Computed values

We ran r2SCAN on La$_2$NiSrTe$_5$ (P2$_1$/m) and found that its theoretical band gap is 0.00 eV.
When MnGaAlTe4 (P-1) is calculated with HSE06, the theoretical band gap is 0.77 eV.